adsorbate-free Ru(0001), surface Ru atom (bonded to 9 Ru, and to Hf of the adsorbate; level with the adsorbate-free surface's top heavy atom) beside intact adsorbed HfCp2Cl2, at a coverage of 0.99/nm² by r2SCAN on r2SCAN+rVV10 geometries (remark: partly dissociated, with a bond stretched by over 18%) => atoms-in-molecules (AIM) charge on Ru in the ground state -0.36 e